Within vdW-DF-cx, a sheet of InGaTe2 (two layers, parallel, Te over Te) (remark: doubtful) is found to have an ionization potential (IP) of 5.04 eV.

A 2D sheet of PbBi₂Te₄ (parallel-stacked bilayer, Te on top of Bi) was studied in rev-vdW-DF2, where its ionization potential (IP) equals 5.30 eV.

A 2D sheet of GaSe (2L, parallel orientation, Se eclipsing Se) was studied in rev-vdW-DF2, where its ionization potential (IP) equals 5.78 eV.

Within LDA, a 2D sheet of CdBr₂ is found to have an ionization potential (IP) of 7.25 eV.

A sheet of SnBiSbTe4 (two layers, turned 180°, Te over Bi) was studied in optB88-vdW (remark: doubtful), where its ionization potential (IP) equals 5.25 eV.

A 2D sheet of ZrS₂ (bilayer, parallel stacking, S above subsurface S) was studied in HSEsol, where its ionization potential (IP) equals 6.95 eV.

Within optB88-vdW, a 2D sheet of WS₂ (2L, θ = 180°, S-over-hollow registry) is found to have an ionization potential (IP) of 5.57 eV.

A sheet of MoSe2 (two layers, parallel, Se over Se) was studied in r2SCAN, where its ionization potential (IP) equals 5.47 eV.

A 2D sheet of Bi₂SSe₂ (180°-twisted bilayer, Se-on-Bi stacking) was studied in r2SCAN+rVV10, where its ionization potential (IP) equals 5.86 eV.

A 2D sheet of WTe₂ (2L, θ = 180°, Te-over-hollow registry) was studied in PBE, where its ionization potential (IP) equals 4.67 eV.

A 2D sheet of ordered In₀.₅Ga₀.₅Se (two monolayers stacked with a 180° twist, selenium above selenium) was studied in LDA (remark: doubtful), where its ionization potential (IP) equals 6.06 eV.

Within HSE06, a sheet of WSSe (two layers, parallel, S over a hollow) (remark: doubtful) is found to have an ionization potential (IP) of 4.68 eV.

A 2D sheet of PtSSe (parallel-stacked bilayer, Se on top of S) was studied in PBE+D3(BJ) (remark: doubtful), where its ionization potential (IP) equals 6.26 eV.

Within HSE06, a 2D sheet of ordered InSe₀.₅S₀.₅ (180°-twisted bilayer, Se-on-S stacking) (remark: doubtful) is found to have an ionization potential (IP) of 6.65 eV.

A 2D sheet of GeBiSbSe₄ was studied in HSE06 (remark: doubtful), where its ionization potential (IP) equals 5.19 eV.

A 2D sheet of SnS₂ was studied in LDA, where its ionization potential (IP) equals 6.93 eV.

A sheet of PbSe (two layers, turned 180°, Pb over a hollow) was studied in rev-vdW-DF2 (remark: doubtful), where its ionization potential (IP) equals 6.21 eV.

Within HSEsol, a 2D sheet of PtSe₂ (parallel-stacked bilayer, Se on top of Pt) is found to have an ionization potential (IP) of 5.70 eV.

Within BLYP, a 2D sheet of WSeTe (2L, θ = 180°, Te-over-hollow registry) (remark: doubtful) is found to have an ionization potential (IP) of 5.11 eV.

Within optB88-vdW, a sheet of GaS (two layers, parallel, S over S) is found to have an ionization potential (IP) of 6.04 eV.

Within LDA, a sheet of Ga2SeS (two layers, turned 180°, Se over Ga) (remark: doubtful) is found to have an ionization potential (IP) of 5.93 eV.

Within PBE+D3(BJ), a 2D sheet of Bi₂SeTe₂ (parallel-stacked bilayer, Te on top of Bi) is found to have an ionization potential (IP) of 5.11 eV.

A sheet of PbBr2 (two layers, parallel, Br over Pb) was studied in rev-vdW-DF2, where its ionization potential (IP) equals 7.08 eV.

A 2D sheet of Sb₂SeTe₂ (2L, parallel orientation, Te eclipsing Te) was studied in r2SCAN+D3(BJ) (remark: doubtful), where its ionization potential (IP) equals 5.37 eV.

A 2D sheet of ZrSSe (180°-twisted bilayer, Se-on-Zr stacking) was studied in PBE+D3(BJ), where its ionization potential (IP) equals 5.77 eV.

A 2D sheet of BiSbTe₃ was studied in HSE06 (remark: doubtful), where its ionization potential (IP) equals 5.35 eV.

Within PBE+D3(BJ), a 2D sheet of BiSbSTe₂ (two monolayers stacked with a 180° twist, tellurium above tellurium) (remark: doubtful) is found to have an ionization potential (IP) of 5.91 eV.

Within PBE+D3(BJ), a sheet of SbNbC2 (remark: doubtful) is found to have an ionization potential (IP) of 5.81 eV.

Within HSE03, a 2D sheet of AsSbSe₂Te (180°-twisted bilayer, Se-on-Te stacking) (remark: doubtful) is found to have an ionization potential (IP) of 5.32 eV.

A 2D sheet of WSTe (180°-twisted bilayer, S-on-W stacking) was studied in PBE+D3(BJ) (remark: doubtful), where its ionization potential (IP) equals 3.14 eV.

Within PBE+D4, a 2D sheet of InGaSeTe (untwisted bilayer, Se facing a hollow of the other layer) (remark: doubtful) is found to have an ionization potential (IP) of 4.77 eV.

A 2D sheet of Bi₂Te₂S (parallel-stacked bilayer, Te on top of S) was studied in PBE+D3(BJ), where its ionization potential (IP) equals 5.08 eV.